Computed values

[LAK on r2SCAN geometries] amorphous InGaZnO4 of low density (5.24 g/cm³), Zn atom (bonded to 3 O; to 4 O without the defect; 1.60 Å from the defect) at an O vacancy holding one H (charge -1; as H on metal; the missing O was bonded to 1 In, 2 Ga and 1 Zn; nearest metals Zn at 1.6 Å, In at 2.0 Å, Ga at 2.3 Å, In at 3.2 Å and Ga at 3.4 Å) (remark: such values missed their lab check; a learned potential made the glass; it may ionize in a larger cell; metals trap two of the electrons, and in HSE06 such forms are almost never as stable as charge +1): C_Q(⁶⁷Zn) = 18.0 MHz